[r²SCAN+D3(BJ)+SOC] ReO3-type calcium zirconium hexafluoride, (001) surface plane, 12.8 Å film: valence band maximum below the vacuum level = 9.8 eV
[DFT-LDA] I5KRb4 (I4/mmm, #139), (110) surface plane, 14.5 Å film: valence band maximum below the vacuum level = 5.8 eV
[r²SCAN] celestine (strontium sulphate), (001) surface plane, 3.4 Å film: valence band maximum below the vacuum level = 7.0 eV
[HSE] In3GaSe3S, sheet: valence band maximum below the vacuum level = 6.5 eV
[TM] CdPb2SeTe2 (C2/m, #12), (110) surface plane, 8.3 Å film: valence band maximum below the vacuum level = 4.8 eV
[r²SCAN+rVV10] Br4Cl2PdRb2 (I4/mmm, #139), (101) surface plane, 17.6 Å film: valence band maximum below the vacuum level = 6.3 eV
[DFT-LDA] AsBa2GeN (P21/m, #11), (010) surface plane, 4.2 Å film: valence band maximum below the vacuum level = 2.7 eV
[r²SCAN] Al2As3Ga (Pmn21, #31), (100) surface plane, 6.0 Å film: valence band maximum below the vacuum level = 5.5 eV
[rVV10] Hf5S7Se3 (Cm), sheet, 2 layers: valence band maximum below the vacuum level = 6.1 eV
[r²SCAN] F8SiSr2 (C2/m, #12), (001) surface plane, 8.7 Å film: valence band maximum below the vacuum level = 6.6 eV
[MS0] Cd2HgMg2Te5 (Imm2, #44), (100) surface plane, 6.9 Å film: valence band maximum below the vacuum level = 5.5 eV
[rev-vdW-DF2] Cl3FrTl2 (I4/mmm, #139), (100) surface plane, 9.4 Å film: valence band maximum below the vacuum level = 5.5 eV
[rVV10] ClSbSe (P21/m, #11), isolated sheet, 1 layer: valence band maximum below the vacuum level = 6.2 eV
[r²SCAN] FrNa2P (Pmmn, #59), (100) surface plane, 5.0 Å film: valence band maximum below the vacuum level = 2.3 eV
[r²SCAN] Zn3S2Se (P3m1), (11-20) surface, 3.9 Å film: valence band maximum below the vacuum level = 6.2 eV
[PBEsol+D3(BJ)] BrCaI2Rb (P21/m, #11), (010) surface plane, 4.6 Å film: valence band maximum below the vacuum level = 6.4 eV